Computed values

1. NiGaIO6 in P-31c: r²SCAN electron mass (in the ab plane) 0.39 m_e, electron mass (along c) 0.45 m_e
2. tetragonal VMo7 in No. 123: r²SCAN interband ε2 (3 eV) 24, interband ε2 (5 eV) 18
3. orthorhombic BaMnO2At in No. 63: r2SCAN+U+rVV10 shifted to the HSE06 gap onset of direct absorption at 1 per μm 3.34 eV, computed onset above band gap 0.12 eV, onset of direct absorption at 10 per μm 4.59 eV, direct absorption at 589 nm 0.00 per μm, efficiency of an ideal solar cell 0.5 μm thick by direct absorption 1.9 %
4. monoclinic Sr3AgAl3 in No. 12: r²SCAN formation energy -0.22 eV per atom
5. tetragonal BaIn4Sn3 in No. 123: r²SCAN permittivity at 633 nm (ε1) 0.61, permittivity at 633 nm (ε2) 20
6. Sc3Hf2ZrN6 in C2/m: r²SCAN shear modulus 181 GPa, Young's modulus 434 GPa, Poisson ratio 0.20, density 7.99 g/cm³, hydrostatic bulk modulus 241 GPa, universal anisotropy index 0.02
7. trigonal Li2PdI6 in No. 162: r2SCAN+rVV10 mean electron effective mass 1.90 electron masses
8. hexagonal Sc10Ge3As3 in No. 189: r²SCAN computed band gap 0.00 eV
9. triclinic C12H14Cu3N16O6 in No. 2: HSE computed band gap 2.52 eV
10. hexagonal Ti3CuAl3Ge2 in No. 189: r²SCAN (remark: metallic, and in good metals electrons carry most of the heat) bulk over shear modulus 1.82, longitudinal sound speed 6.58 km/s, transverse sound speed 3.71 km/s, mean sound speed 4.12 km/s, Debye temperature 496 K, minimum lattice thermal conductivity 1.3 W/(m K)
11. monoclinic La2RhGa in No. 11: r²SCAN elastic constant (C11) 69.1 GPa, elastic constant (C12) 38.0 GPa, elastic constant (C13) 37.9 GPa, elastic constant (C22) 92.4 GPa, elastic constant (C23) 58.7 GPa, elastic constant (C33) 91.4 GPa
12. monoclinic La3In4Ga2 in No. 12: r²SCAN nearest neighbours (In–Ga) 2.64 Å, nearest neighbours (La–Ga) 3.24 Å, nearest neighbours (La–In) 3.33 Å
13. Pd4Pt4Ga in I4/mmm: r²SCAN colour CIELAB (L*) 86, colour CIELAB (a*) 1, colour CIELAB (b*) 4, colour CIELAB (C*) 4
14. orthorhombic Sr3AuZn in No. 59: r²SCAN unscreened plasma energy of free electrons 3.02 eV, least unscreened plasma energy over polarisations 2.69 eV, lowest plasmon 8.10 eV, plasmonic quality −ε1/ε2 at 633 nm 1.4, sunlight absorbed by an opaque piece 33 %, daylight through a 10 nm film 59 %
15. orthorhombic VW4O12 in No. 69: r2SCAN+U log moment slope with log volume 0.64, hydrostatic bulk modulus 170 GPa
16. orthorhombic KCN in No. 59: r²SCAN hole mass (along c) 2.7 m_e, hole mass (along b) 4.6 m_e, hole mass (along a) 5.9 m_e